With HSE06 on r2SCAN geometries, we obtain for InAs [F-43m] (under a constant hydrostatic pressure of 4 GPa, in shear on (111) along [11-2], other stresses relaxed, stress and strain counted from the hydrostatic state) (remark: not checked against measurements) an estimated ideal shear strength (ISS) at the peak strain from r2SCAN of 3.43 GPa. With RPBE, we obtain for ZnO [P63mc] (wurtzite structure, under a constant hydrostatic pressure of 8 GPa, in shear on (0001) along [1-100], other stresses relaxed, stress and strain counted from the hydrostatic state) (remark: not checked against measurements) an ideal shear strength (ISS) taken as the first peak in true stress of 6.60 GPa and an engineering shear strain γ at the ideal shear strength of 31.5 %. Calculations on barium metatitanate [P4mm] (tetragonal perovskite, (011)[100] shear, other stresses relaxed) with DFT (PBEsol) (remark: the same calculation in r2SCAN missed its lab check; in r2SCAN the structure is unstable, or nearly so, even before it's strained; the structure may change to another form before the highest stress; earlier instabilities weren't tested) yield an ideal shear strength (ISS) taken as the first peak in true stress of 13.2 GPa. Calculations on CdTe [F-43m] (in shear on (110) along [001], other stresses relaxed) with RPBE (remark: the same calculation in r2SCAN missed its lab check) yield an ideal shear strength (ISS) taken as the first peak in true stress of 4.62 GPa. Calculations on gallium(III) antimonide [F-43m] ((111)[11-2] shear superimposed on a constant hydrostatic tensile stress of 2 GPa, other stress components relaxed, stress and strain relative to the hydrostatic state) with HSE06 on r2SCAN geometries (remark: not checked against measurements; a rough estimate, from a coarse k-mesh) yield an estimated ideal shear strength (ISS) at the peak strain from r2SCAN of 4.42 GPa. Calculations on molybdenum hemicarbide [Pbcn] (ζ-Fe2N-type, a shortest and b longest, slip plane (010), shear direction [100], other stresses zero) with DFT (PBEsol) (remark: the same calculation in r2SCAN missed its lab check; in r2SCAN an instability sets in before the peak) yield an ideal shear strength (ISS) taken as the first peak in true stress of 29.2 GPa. Calculations on aluminum monophosphide [F-43m] (under (111)[11-2] shear, all other stress components relaxed) with RPBE (remark: the same calculation in r2SCAN missed its lab check; another distortion may set in much earlier) yield an ideal shear strength (ISS) taken as the first peak in true stress of 6.73 GPa. Calculations on RhSi [P213] (B20 structure, in shear on (001) along [010], other stresses relaxed) with RPBE (remark: the same calculation in r2SCAN missed its lab check) yield an ideal shear strength (ISS) taken as the first peak in true stress of 9.87 GPa.